Formula; Space group; System; Functional; Remark; Result
Hf4CN3; P4/mmm; neutral V_N center (site 1 of 2), 32-atom cell; SCAN+rVV10; -; density of electronic states g(E) within roughly 0.4 eV on either side of the Fermi level 0.293 states/eV per atom
Ti2As; P31m; Sc_Ti center (12-fold site), 1 in 18; OFR2; -; density of electronic states g(E) within roughly 0.4 eV on either side of the Fermi level 0.864 states/eV per atom
NiHg4; Im-3m; neutral Hg-on-Ni antisite, 25-atom cell; r2SCAN+SOC; -; density of electronic states g(E) within roughly 0.4 eV on either side of the Fermi level 0.288 states/eV per atom
Nb5Mo4Cu; P4/mmm; neutral Cu_Mo center (8-fold site), 40-atom cell; GGA-PBEsol; -; density of electronic states g(E) within roughly 0.4 eV on either side of the Fermi level 0.793 states/eV per atom
V3Ga2N; P4132; -; HISS; -; density of electronic states g(E) within roughly 0.4 eV on either side of the Fermi level 0.348 states/eV per atom
CoNi3In12; Amm2; -; r2SCAN meta-GGA; doubtful: the average over energy may be far from the value at the Fermi level itself, and can even change the other way; density of electronic states g(E) within roughly 0.4 eV on either side of the Fermi level 0.462 states/eV per atom
Pd2P; Fm-3m; -; optB88-vdW; -; density of electronic states g(E) within roughly 0.4 eV on either side of the Fermi level 0.696 states/eV per atom
Ba2ScIrO6; Fm-3m; neutral Ba interstitial, 30-atom cell; r2SCAN meta-GGA; -; "density of electronic states g(E) within roughly 0.4 eV on either side of the Fermi level 0.244 states/eV per atom; spin polarisation in the vicinity of the Fermi level -72.59 %; total spin magnetic moment of the cell 4 Bohr magnetons; maximum spin magnetic moment on a single atom 0.857 Bohr magnetons"
ScHfPd6; P4/mmm; -; GGA-PBEsol; doubtful; density of electronic states g(E) within roughly 0.4 eV on either side of the Fermi level 0.387 states/eV per atom
RuAl12; Im-3; neutral V_Al center, 26-atom cell; r2SCAN meta-GGA; -; density of electronic states g(E) within roughly 0.4 eV on either side of the Fermi level 0.276 states/eV per atom
L21 Co2FeAl; -; Mn_Co center, 1 in 16; TM; -; "density of electronic states g(E) within roughly 0.4 eV on either side of the Fermi level 0.394 states/eV per atom; spin polarisation in the vicinity of the Fermi level 3.76 %; total spin magnetic moment of the cell 43.08 Bohr magnetons; maximum spin magnetic moment on a single atom 2.998 Bohr magnetons"
SrIr2As2; I4/mmm; Al_As center, 1 in 10; HSE06 hybrid DFT; -; density of electronic states g(E) within roughly 0.4 eV on either side of the Fermi level 0.307 states/eV per atom
monoclinic TaTe2; C2/m; -; HSE06+D3(BJ); -; density of electronic states g(E) within roughly 0.4 eV on either side of the Fermi level 0.265 states/eV per atom
La2Ni2GeSi; P-6m2; Pt_Ni center (next to 3 Ge), 1 in 8; r2SCAN meta-GGA; -; density of electronic states g(E) within roughly 0.4 eV on either side of the Fermi level 0.846 states/eV per atom
Ti4BiN2S; P-6m2; Sn_Ti center (site 1 of 2), 1 in 16; AM05; -; density of electronic states g(E) within roughly 0.4 eV on either side of the Fermi level 0.552 states/eV per atom
FrTl2In; P21/m; -; HSE06 hybrid DFT; -; density of electronic states g(E) within roughly 0.4 eV on either side of the Fermi level 0.423 states/eV per atom